First-principles data

Fe14CoNi (No. 65) / SevenNet-0 (machine-learned potential) / formation energy: -0.07 eV/atom
TmFePd3C (Pnma) / PBE / formation energy: -0.15 eV/atom
Zn2SeTe (Pm), Pm order with 56% unlike pairs / LDA (remark: doubtful: it includes the strain energy of another functional's geometry) / formation energy: -0.50 eV/atom
RbYV2O6 (No. 123) / PBE / formation energy: -2.51 eV/atom
ordered Ge0.5Si0.5C (No. 156) / PBEsol / formation energy: 0.06 eV/atom
rock-salt VN (No. 225) / PW91 / formation energy: -1.01 eV/atom [measured: formation enthalpy = -217.3 kJ/mol (B1)]
ReSSe (No. 186) / PBE+D3(BJ) / formation energy: -0.27 eV/atom
CuIn3As2Se2 (No. 115) / r2SCAN / formation energy: -0.47 eV/atom
ordered PtSi0.25Sn0.75 (No. 6) / PBEsol / formation energy: -0.56 eV/atom
TaMoSeTe3, atomically thin sheet / LDA / formation energy: -0.36 eV/atom
Na2S (No. 194) / PBEsol+D3(BJ) / formation energy: -1.13 eV/atom [measured: Na2S (Fm-3m): formation enthalpy = -89.8 kcal/mol (291 K)]
SrNb3O6 (No. 160) / PBE / formation energy: -2.18 eV/atom